{"formula": "gaseous Cr(PF3)3", "xc": "ωB97M-V//PBE0-D3(BJ)", "remark": "a ground state's spin is unsure", "energy of the singlet relative to the quintet [kJ/mol]": 12.9, "ΔE_T–Q (E_triplet − E_quintet) [kJ/mol]": 60.9}